Q: What does PBE0-D3(BJ) on r2SCAN+rVV10 geometries give for one CH4 molecule in hydrogenated amorphous SiCN with 21 atomic percent hydrogen (simulated as Si46N32C26H28) (at one cell's bottleneck, in a ring of 11 Si, 5 C and 6 N atoms, centred 1.82 Å from the nearest atom of the undisturbed glass, closest contact H to H 1.73 Å) (remark: not checked against measurements; the glass is a bond-switching model; for the intact gas, which may also react with the glass; counted from a lower form of the glass)?
A: The migration barrier from the lowest-energy site to the highest saddle point on the most favorable path through the glass is 1.21 eV.